First-principles data

PBE run on ordered W0.5Mo0.5S1.5Se0.5, nanosheet (remark: doubtful) finished: electron affinity (EA) = 4.16 eV
PBE run on tungsten disulphide, nanosheet, under an in-plane biaxial strain of -1.5% finished: electron affinity (EA) = 3.50 eV
PBE run on ZrPtS4, sheet, +1% uniaxial strain in its plane, at right angles to a shortest lattice vector finished: electron affinity (EA) = 5.29 eV
HSE06 run on germanium monoselenide, nanosheet finished: electron affinity (EA) = 3.17 eV
PBE run on MoSeTe, nanosheet finished: electron affinity (EA) = 3.90 eV
PBE run on InSbSeTe2, nanosheet, at the lattice parameters of BiSbSeTe2 (remark: doubtful) finished: electron affinity (EA) = 4.86 eV
PBE run on antimony(III) sulfide, nanosheet finished: electron affinity (EA) = 4.75 eV
revPBE run on YInTe2Cl2, nanosheet, under an in-plane biaxial strain of +2.4% (remark: doubtful) finished: electron affinity (EA) = 3.93 eV
HSE06@PBE run on Mg2SnBr6, nanosheet, under an in-plane biaxial strain of +1.5% finished: electron affinity (EA) = 3.31 eV
PBEsol run on MoSSe, nanosheet (remark: doubtful) finished: electron affinity (EA) = 4.28 eV
WC run on PbO, sheet, on the lattice of SnO finished: electron affinity (EA) = 1.45 eV
PBE run on HfZrSn4S12, sheet, +2% uniaxial strain along a shortest lattice vector finished: electron affinity (EA) = 5.65 eV